crystal	system	functional	remark	Pt 4f XPS chemical shift vs. Pt on the Ga site (q = +1) [eV]
monoclinic gallium sesquioxide	Pt_Ga, charge -1, on the Ga site with 6 O at 1.94 to 2.07 Å, atom: Pt with 5 O at 2.02 to 2.61 Å, part of the defect	HSE06 ΔSCF on r2SCAN geometries	such values missed their lab check, which had only other elements	-4.44